First-principles data

Task: estimate the HSE06 result for BaSrLaAlO5 [Ima2].
Answer: magnetic moment per atom 0.00 μB per atom

Q: What does r²SCAN give for tungsten dioxide [I4/m]?
A: The magnetic moment per atom is 0.00 μB per atom.

Task: estimate the rev-vdW-DF2 result for SrSmGaO₄ [Pna2₁] (remark: 4f moments left out).
Answer: magnetic moment per atom 0.00 μB per atom

Q: What does r²SCAN give for Nb7Co6Pt2Au4Hg2Sn7 [Amm2]?
A: The magnetic moment per atom is 0.00 μB per atom.

Q: What does r²SCAN give for Sc₂Be₁₅Si₂ [R3̄m]?
A: The magnetic moment per atom is 0.00 μB per atom.

Q: What does r²SCAN give for Mg₆GeO₈ [Fm3̄m]?
A: The magnetic moment per atom is 0.00 μB per atom.

Q: What does r²SCAN+rVV10 give for Ba₂(PO₄)I [Pbcm]?
A: The magnetic moment per atom is 0.00 μB per atom.

Q: What does r²SCAN+U give for FeReO₅ [P4/n]?
A: The magnetic moment per atom is 0.00 μB per atom.

Task: estimate the r²SCAN+rVV10 result for Rb₇Hf₃₂Cl₃₉ [C2/m].
Answer: magnetic moment per atom 0.00 μB per atom

Task: estimate the LDA result for NaTa₇Sn₂C₆ [R3m].
Answer: magnetic moment per atom 0.00 μB per atom

Q: What does r²SCAN+rVV10 give for SiB₄CP₄ [Cm]?
A: The magnetic moment per atom is 0.00 μB per atom.

Q: What does r²SCAN give for Ag3(SO4)4 [P-1]?
A: The magnetic moment per atom is 0.00 μB per atom.

Task: estimate the r²SCANh result for YTa3O9 [P21/m].
Answer: magnetic moment per atom 0.00 μB per atom

Task: estimate the r²SCAN result for Hf₂SbN [P6₃/mmc].
Answer: magnetic moment per atom 0.00 μB per atom

Task: estimate the r²SCAN+rVV10 result for Na₂SnGeP₂ [Pm].
Answer: magnetic moment per atom 0.00 μB per atom

Task: estimate the r²SCAN+rVV10 result for NdSI [P4/nmm] (remark: 4f moments left out).
Answer: magnetic moment per atom 0.00 μB per atom

Q: What does r²SCAN+rVV10 give for rock-salt LaSb [Fm-3m]?
A: The magnetic moment per atom is 0.00 μB per atom.

Task: estimate the r²SCAN result for LiSrCu [C2/m].
Answer: magnetic moment per atom 0.00 μB per atom

Q: What does r²SCAN give for Ca₂SnSe₃ [P3̄m1]?
A: The magnetic moment per atom is 0.00 μB per atom.

Task: estimate the HSE06 result for Mg₁₅Zn₄O₁₉ [P6₃].
Answer: magnetic moment per atom 0.00 μB per atom

Task: estimate the r²SCAN+rVV10 result for Rh₂SnAs [P2₁/m].
Answer: magnetic moment per atom 0.00 μB per atom

Task: estimate the r²SCAN result for Ba₂Sn₃O₈ [C2/m].
Answer: magnetic moment per atom 0.00 μB per atom

Q: What does PBEsol give for Co₂₁Si₂C₆ [Fm3̄m]?
A: The magnetic moment per atom is 0.55 μB per atom.

Task: estimate the r²SCAN result for Ca₂SnGe₃O₉ [P1̄].
Answer: magnetic moment per atom 0.00 μB per atom

Q: What does r²SCAN give for TlPb3Te4 [Pm-3m]?
A: The magnetic moment per atom is 0.00 μB per atom.

Task: estimate the r²SCAN result for Ba₃Co₄Al₁₇ [Cmmm].
Answer: magnetic moment per atom 0.00 μB per atom

Q: What does r²SCAN give for ScInS₂ [P6₃/mmc]?
A: The magnetic moment per atom is 0.00 μB per atom.

Task: estimate the r²SCAN result for GaIrO₃ [R3̄].
Answer: magnetic moment per atom 0.00 μB per atom

Task: estimate the r²SCAN+rVV10 result for 2H-tantalum ditelluride.
Answer: magnetic moment per atom 0.00 μB per atom

Task: estimate the r²SCAN result for MgSb₂O₅ [P1̄].
Answer: magnetic moment per atom 0.00 μB per atom

Q: What does r²SCAN give for Na2ReO4 [I4/mmm]?
A: The magnetic moment per atom is 0.00 μB per atom.

Q: What does r²SCAN give for Nb8O9N7 [Pmm2]?
A: The magnetic moment per atom is 0.00 μB per atom.